Task: estimate the r2SCAN on r2SCAN+rVV10 geometries result for a surface Al atom (bonded to F and 3 O; 1.6 Å below the adsorbate-free surface's top heavy atom) beside intact adsorbed AlCl3 on Al2O3 (amorphous, 7.2 surface F per nm²) (adsorption density 0.90 nm⁻²) (remark: one small patch, and a learned potential made the glass; the surface is metastable, as it has a lower form; a bond of the surface opens).
Answer: Bader charge on Al in the ground state 2.49 e and final-state Bader charge of Al, including the core-hole charge 2.96 e